DFT results

Compound  Space group  System  Theory  Result
orthorhombic Al4GaNP4  Imm2, orthorhombic  +1% uniaxial deformation along [001]  r2SCAN meta-GGA  d_max from Ga to its first coordination shell 2.362 Å; ⟨ε⊥⟩ -0.324 %
In3Ga2As3Sb2  Imm2  -  r2SCAN meta-GGA  d_max from Ga to its first coordination shell 2.646 Å
orthorhombic As2GaIn4P3  Imm2, orthorhombic  (001)-plane biaxial strain: +2%  HSE06 hybrid DFT  d_max from Ga to its first coordination shell 2.477 Å; out-of-plane strain normal to (001) -2.015 %
orthorhombic CsGaTe2  Ama2, orthorhombic  -  HSE06 hybrid DFT  d_max from Ga to its first coordination shell 2.645 Å